Simulation summary

When KTlTeSe₄ in Cm, monoclinic (+2.4% biaxial strain in the (001) plane, other dimensions held) is calculated with r²SCAN (remark: without LO-TO splitting), the highest-frequency Γ mode without LO–TO splitting is 256 1/cm. We ran GGA-PBEsol on La₃YO in Pm-3m, cubic (remark: without LO-TO splitting) and found that its highest-frequency Γ mode without LO–TO splitting is 292 1/cm. When ordered In₀.₂Al₀.₈P₀.₈As₀.₂ in R3m, rhombohedral (-1% uniaxial strain along [1-100]) is calculated with GGA-PBEsol (remark: without LO-TO splitting), the highest-frequency Γ mode without LO–TO splitting is 462 1/cm. When AgNi₅ in Pmmm, orthorhombic (on the lattice of AgCu5) is calculated with EAM (force field) (remark: without LO-TO splitting), the highest-frequency Γ mode without LO–TO splitting is 261 1/cm.